ordered Cd0.5Zn0.5S (space group P-4m2), (110) biaxial strain, ε = +0.5% by HSE06@PBE -> theoretical lowest direct band-gap energy E_dir 2.302 eV
Fe2SSe, sheet, -1.5% uniaxial strain along a shortest lattice vector by PBE (remark: doubtful: the k-mesh, or the interpolation on it, may be too coarse) -> WF 4.53 eV
Cr2Si (space group P-3m1) by PET-OMat-S (machine-learned potential) -> Hill-averaged shear modulus GH 70.19 GPa, Hill Young's modulus EH 182.2 GPa, elastic modulus C11 286.5 GPa, elastic modulus C12 123.6 GPa, elastic modulus C13 69.27 GPa, elastic modulus C33 264.7 GPa
β-tridymite SiO2 (space group P63/mmc), -2% axial strain in the [1-100] direction by MACE-MPA-0 (machine-learned potential) -> total energy per atom referenced to zero strain 3.239 meV/atom, uniaxial stress (tension positive) -2.959 GPa
TaNb5C6 (space group P-6) by r2SCAN -> theoretical density 8.125 g cm⁻³, mean nearest-neighbor separation 2.166 Å, lattice parameter a 5.314 Å, c-axis length 5.997 Å, average C-site bond length (5 nearest neighbors) 2.194 Å
Be3ZnS2Te2 (space group R3m) by vdW-DF-cx -> formation energy from the elements -0.58 eV per atom
CdGa2O4 (space group I-4), pressurized to 4 GPa by r2SCAN -> conduction-band effective mass 0.28 m₀
Co2ZrWO8 (space group Amm2) by PET-OMat-S (machine-learned potential) (remark: not the ground state; without LO-TO splitting) -> highest-frequency Γ mode without LO–TO splitting 891 cm^-1
NaLiAu2 (space group P4/mmm), at 2 GPa by PBEsol+D3(BJ) -> theoretical energy gap 0.00 eV
EuPd2As2 (space group P4/mmm) by PBE+U -> magnetic moment 1.40 μB per atom
ordered W0.5Mo0.5Te2, two-dimensional crystal, uniaxial strain εyy = -0.75%, y in-plane and ⊥ shortest lattice vector by GLLB-SC -> theoretical lowest direct band-gap energy E_dir 1.698 eV
LaHfPt2 (space group Amm2) by vdW-DF-C09 -> formation energy from the elements -0.97 eV per atom
K2Se3 (space group Cmc21), -2% biaxial strain in the (010) plane by HSE06@PBE -> theoretical energy gap 1.36 eV
tetradymite-type Sb2SeTe2 (space group R-3m), [11-20]–[0001] shear strain: +0.75% by PBE+D3(BJ) -> lowest zone-center optical phonon frequency (negative if imaginary) 48.65 cm^-1
PbO, two-dimensional crystal, using the SnO cell parameters by LDA -> E_vac − E_CBM 1.85 eV
RuRh (space group P-3m1) by MACE-MPA-0 (machine-learned potential) -> V/N 14.0 A^3/atom